{"formula": "CaZn2.5Pt2.5", "sg": "P6/mmm", "case": "random alloy", "xc": "DFT-r2SCAN", "formation energy [eV per atom]": -0.7}
{"formula": "RbHg3Cl7", "sg": "C2/m", "xc": "r2SCAN+rVV10", "formation energy [eV per atom]": -1.1}
{"formula": "CdxMg1−xSiAs2 (x = 0.107)", "sg": "I-42d", "case": "random alloy", "xc": "DFT-r2SCAN", "formation energy [eV per atom]": -0.4}
{"formula": "CuMnTeO6", "sg": "P42nm", "xc": "DFT-r2SCAN", "formation energy [eV per atom]": -1.3}